DFT results

Calculations on an O atom (bonded to 1 In and 3 Zn at 1.97 to 2.10 Å) in amorphous In-Ga-Zn oxide (In:Ga:Zn = 2:1:3) (defect-free, quenched sample 7) with LAK on r2SCAN geometries (remark: such values missed their lab check; a learned potential made the glass) yield a quadrupole coupling C_Q of ¹⁷O of -2.83 MHz.
With r2SCAN with semicore states, we obtain for an O atom (bonded to 2 In and 2 Zn at 1.99 to 2.11 Å) in amorphous oxide of In and Zn in the atomic ratio 1:2 (quenched structure 6, no defects) (remark: such values missed their lab check; a learned potential made the glass; the sign means little, as η is near 1) a quadrupole coupling C_Q of ¹⁷O of 2.61 MHz.
Calculations on an O atom (bonded to 2 Ga and 1 Zn; 3.70 Å from the defect) at an O vacancy holding two H (charge +2; as one H on metal and a hydroxyl; the missing O was bonded to 1 Ga and 3 Zn; nearest metals Zn at 1.7 Å, Zn at 2.0 Å, Zn at 2.9 Å, Ga at 3.0 Å and Zn at 3.1 Å) in amorphous oxide of Ga and Zn in the atomic ratio 1:2 with r²SCAN (remark: such values missed their lab check; a learned potential made the glass; includes a lasting rearrangement of the glass) yield a quadrupole coupling C_Q of ¹⁷O of 5.03 MHz and a field-gradient asymmetry η of 0.28.
Calculations on an O atom (bonded to 3 Ga; 2.89 Å from the defect) at interstitial H (charge +1; as a hydroxyl; nearest metals Ga at 2.3 Å, Ga at 2.5 Å, Ga at 2.6 Å, In at 2.8 Å and In at 2.9 Å) in amorphous In-Ga oxide (In:Ga = 1:2) with LAK on r2SCAN geometries (remark: such values missed their lab check; a learned potential made the glass) yield a quadrupole coupling C_Q of ¹⁷O of 5.46 MHz.